With SCAN, we obtain for CuNi2Rh3 in P3m1 (remark: doubtful: it includes the strain energy of another functional's geometry) a formation energy from the elements of 0.09 eV per atom.
With PET-OMAD-S (machine-learned potential), we obtain for Si5Ge6C in Pm a Debye characteristic temperature from elastic data of 422.6 K.
Calculations on C2H3AuClN in P2_1/m (at 2 GPa) with HSE06+D3(BJ) yield an atomic volume of 12.4 Å³ per atom.
With MACE-MPA-0 (machine-learned potential), we obtain for γ-MnO2 in C2/m (remark: not the ground state) a bulk modulus B0 of 119 GPa. Experimentally, MnO2 (pyrolusite, P42/mnm) has a bulk modulus of 260 GPa (isothermal).
With DFT-PBEsol, we obtain for Ga2NiIr2CrTi2 in P-4m2 a N(E) within ~0.2 eV of EF of 0.549 states/eV per atom, a spin polarization ratio near the Fermi energy of -27.08 %, a max. atomic spin moment ms of 1.426 μB, a magnetocrystalline anisotropy energy (positive for an easy axis) of -0.061 meV/atom, a uniaxial magnetocrystalline anisotropy constant Ku (positive for easy axis) of -0.729 MJ/m³ and an orbital moment of the most magnetic element of 0.033 μB.
With DFT-r2SCAN, we obtain for FeCo6Ge in P-6m2 a magnetic moment of 1.60 μB per atom.
Calculations on BrI in Cmcm (-1% biaxial strain in the (001) plane) with HSE06+D3 yield a distance from Br to its farthest first-shell neighbor of 2.713 angstrom and an out-of-plane strain normal to (001) of 0.708 %.
With DFT-r2SCAN, we obtain for PtCo4Fe in F-43m a bulk modulus B0 of 211 GPa.
With WC, we obtain for Sn2Co in I4/mcm (-0.8% biaxial strain in the (100) plane) a N(E) within ~0.2 eV of EF of 0.498 states/eV per atom.
Calculations on ordered Hf0.125Ti0.875O2 in P1 (+2% uniaxial strain along [001]) with PET-MAD-S 1.6 (machine-learned potential) yield an atomic volume of 11.1 Å³ per atom.
Calculations on FeMnTi2 in Pm-3m with DFT (LDA) (remark: doubtful) yield a bulk modulus B0 of 219 GPa.
With DFT-PBEsol, we obtain for Cu2Co3Ho in P6/mmm a magnetic moment of 1.26 μB per atom.